First-principles data

r2SCAN meta-GGA predicts that Sc₄Ru₂PtSn (R-3m) has a wavelength of the reflectance dip of 570 nm and a reflectance at the dip minimum of 38 %.